Calculated properties

## orthorhombic antipolar Hf0.5Zr0.5O2 (space group No. 61, Pbca) containing uncompensated oxygen vacancies on 1.56% of the O sublattice, coherent with the (111) plane of the polar phase at +2% biaxial strain, in its own most stable orientation, one SQS supercell (Hf16Zr16O63)
r2SCAN+rVV10 results
effective coordination number of Hf: 6.8
mean bond distance of Hf to its bonded neighbours: 2.150 angstrom
effective coordination number of Zr: 6.6
mean bond distance of Zr to its bonded neighbours: 2.160 angstrom
effective coordination number of O: 3.4
mean bond distance of O to its bonded neighbours: 2.154 angstrom

## antipolar orthorhombic (Pbca) HfO2 with uncompensated vacancies on 1.56% of the O sites, clamped to the polar phase's (001) plane at 0% biaxial strain, in its own lowest orientation, Hf32O63 cell
r2SCAN+rVV10 results
effective coordination number of Hf: 6.7
mean bond distance of Hf to its bonded neighbours: 2.131 angstrom
effective coordination number of O: 3.5
mean bond distance of O to its bonded neighbours: 2.130 angstrom

## zinc blende Al0.67Sc0.33N with Zn on 2.08% of the cation sites and Hf on 2.08% of the cation sites, stress-free, one quasi-random Al30Sc16HfZnN48 cell
r2SCAN+rVV10 results
effective coordination number of Hf: 4.0
mean bond distance of Hf to its bonded neighbours: 2.039 angstrom
effective coordination number of N: 3.8
mean bond distance of N to its bonded neighbours: 1.955 angstrom

## B1-phase Al0.75Sc0.25N with Zn occupying 4.17% and Hf occupying 4.17% of cation sites, σ = 0, single SQS configuration, Al32Sc12Hf2Zn2N48
r2SCAN+rVV10 results
effective coordination number of Hf: 5.9
mean bond distance of Hf to its bonded neighbours: 2.141 angstrom
effective coordination number of N: 5.8
mean bond distance of N to its bonded neighbours: 2.092 angstrom

## P21/c HfO2 with C substituting on 3.12% of anion sites, charge-balanced by O vacancies at 3.12% site concentration, supercell of Hf32C2O60, σ_ij = 0 for all components
r2SCAN+rVV10 results
effective coordination number of Hf: 6.5
mean bond distance of Hf to its bonded neighbours: 2.127 angstrom
effective coordination number of C: 3.9
mean bond distance of C to its bonded neighbours: 2.116 angstrom
effective coordination number of O: 3.4
mean bond distance of O to its bonded neighbours: 2.128 angstrom